Within GLLB-SC, trigonal CaCd2P2 (P-3m1) is found to have a hole conductivity effective mass (directional harmonic mean) of 0.240 m_0. rhombohedral B6P (R-3m) was studied in revPBE (remark: doubtful), where its hole conductivity effective mass (directional harmonic mean) equals 0.707 m_0. hexagonal BaHfS3 (P6_3/mmc) was studied in DFT-r2SCAN, where its hole conductivity effective mass (directional harmonic mean) equals 0.980 m_0. Within GFN1-xTB (tight binding), monoclinic Ge5Si9 (C2) is found to have a hole conductivity effective mass (directional harmonic mean) of 0.239 m_0.